First-principles data

We ran GGA-PBE on ordered Hf$_{0.75}$Zr$_{0.25}$N in Cmmm (+2% biaxial strain in the (001) plane, other dimensions held) and found that its average DOS within approximately ±0.2 eV of the Fermi level is 0.338 states/eV per atom and its average in-plane stress (tensile positive) is 11.27 GPa.
When hexagonal BaVSe$_3$ (+1% biaxial strain in the (0001) plane) is calculated with GGA-PBE, the average DOS within approximately ±0.2 eV of the Fermi level is 0.800 states/eV per atom, the spin polarisation near the Fermi level is 73.64 %, the strain-induced change in total energy is 1.205 meV per atom and the average in-plane stress (tensile positive) is 0.772 GPa.
When Zr$_3$Zn in Pmm2 is calculated with revTPSS, the average DOS within approximately ±0.2 eV of the Fermi level is 1.015 states/eV per atom.
When LaNi2Ge2 in I4/mmm (+1% uniaxial strain along [001]) is calculated with GGA-PBEsol, the average DOS within approximately ±0.2 eV of the Fermi level is 0.810 states/eV per atom, the strain-induced change in total energy is 0.634 meV per atom and the σ$_{uniaxial}$ (tensile > 0) is 0.995 GPa.